Calculated properties

CuAlTe2 (P21/c); r²SCAN+rVV10; ΔH_f: -0.28 eV per atom